Calculated properties

r2SCAN run on InGaZnO4 (amorphous, quench rate = 3 K/ps), O atom (bonded to 2 In and 2 Ga at 1.88 to 2.42 Å), defect-free, melt-quenched sample 4 (remark: such values missed their lab check; a learned potential made the glass; the sign means little, as η is near 1) finished: nuclear quadrupole coupling constant C_Q of ¹⁷O = -3.80 MHz, quadrupolar asymmetry parameter η_Q = 0.95